[PBE] Sc6RuSb2 in P-62m, hexagonal: spin polarization of the current (negative for minority spin) = 0.0 %, plasma energy ratio max(ħω_p)/min(ħω_p) = 1.14